Simulation summary

compound	space group	case	theory	result	measured
ordered Ca2Ge0.5Si0.5	R-3m, rhombohedral	-	r2SCAN	pressure coefficient dω/dp of the highest optical phonon 8.6 cm-1/GPa; mode Grüneisen parameter γ(ω_max) 1.40; minimum of −∂ln ω_i/∂ln V over modes with ω_i ≥ 50 cm-1 0.3; bulk modulus B 39 GPa	-
BaSF	C2/m, monoclinic	holes	r²SCAN + spin-orbit coupling	thermopower at 900 K for a doping level of 1e+18 cm⁻³ 805 uV/K; thermopower at 900 K for a doping level of 1e+19 cm⁻³ 606 uV/K; thermopower at 900 K for a doping level of 1e+20 cm⁻³ 408 uV/K; thermopower at 900 K for a doping level of 1e+21 cm⁻³ 206 uV/K	-
Ba4ZrN4	P-1	at 300 K	r2SCAN	phonon frequency at which cumulative κ_lat reaches 50% of the total 33 cm-1; phonon frequency at which cumulative κ_lat reaches 90% of the total 319 cm-1	-
Na10SrSn12	I-43m	-	r2SCAN	electron polaron coupling constant α 0.426; conduction-band polaron binding energy 7.6 meV; polaron effective mass m*_p (electron) 0.41 m0; valence-band Fröhlich constant 0.669; binding energy of the hole polaron 12 meV; m* (hole polaron) 0.92 m0	-
BaLaAgS3	Pnma, orthorhombic	evaluated at temperature T = 300 K	r²SCAN+rVV10	phonon frequency below which 50% of the heat is carried for a grain size of 100 nm 53 cm-1; phonon frequency below which 90% of the heat is carried for a grain size of 100 nm 119 cm-1	-
ZnMnAl4Se8	C2, monoclinic	-	r²SCAN and HSE06	band center of the strongest IR absorption 321 cm-1; intensity of the strongest infrared line 1155 km/mol; sum of infrared (IR) band intensities 4198 km/mol; maximum polar LO phonon wavenumber 399 cm-1	-
Chevrel-phase Mo3S4	-	-	r2SCAN	EPC constant λ 1.32; partial λ of the lowest three phonon branches relative to λ_tot 25 %; superconducting critical temperature T_c 16 K; superconducting critical temperature T_c (anisotropic calculation) 16 K; superconducting transition temperature from the McMillan formula 16 K; critical temperature T_c estimated with the Allen–Dynes equation 17 K	superconducting temperature = 1.6 K (PbMo6S8 type)
CuAu-ordered copper indium sulfide	-	-	r2SCAN	elastic tensor component C11 124 GPa; elastic tensor component C12 38.7 GPa; elastic tensor component C13 62.6 GPa; elastic tensor component C33 94.5 GPa; elastic tensor component C44 36.5 GPa; elastic tensor component C66 15.2 GPa	-